DFT results

[r2SCAN+U] rhombohedral VSiO3 (R-3): net magnetization = 0.0 μ_B/atom
[r2SCAN] rhombohedral YTiN2 (R-3m): net magnetization = 0.0 μ_B/atom
[r2SCAN] tetragonal Sr2CuGa7 (P4mm): net magnetization = 0.0 μ_B/atom
[r2SCAN+rVV10] La3Sb2S (P-3m1): net magnetization = 0.0 μ_B/atom
[r2SCAN] tetragonal Ti2WSi2 (P4/mbm): net magnetization = 0.0 μ_B/atom
[r2SCAN+U] double perovskite Ca2CoTaO6: net magnetization = 0.0 μ_B/atom
[r2SCAN] monoclinic Cu2CdSiTe2Se2 (C2): net magnetization = 0.0 μ_B/atom
[r2SCAN+U] betaI-Li2CoSiO4: net magnetization = 0.0 μ_B/atom
[r2SCAN+rVV10] monoclinic Tl4As2S5 (Cm): net magnetization = 0.0 μ_B/atom
[r2SCAN] tetragonal Tl5Cu4S4 (I4/m): net magnetization = 0.0 μ_B/atom
[r2SCAN] Sc3SeS2 (P63/mmc): net magnetization = 0.0 μ_B/atom
[r2SCAN+rVV10] trigonal NdNiCl (P-3m1) (remark: 4f moments left out): net magnetization = 0.0 μ_B/atom
[r2SCAN] SrSb4O11 (P6322): net magnetization = 0.0 μ_B/atom
[r2SCAN] CsGdZnO3 (Cmcm): net magnetization = 0.0 μ_B/atom
[r2SCAN] orthorhombic Mn2FeGa3 (Cmce): net magnetization = 0.0 μ_B/atom
[r2SCAN] Ti4S (P2/c): net magnetization = 0.0 μ_B/atom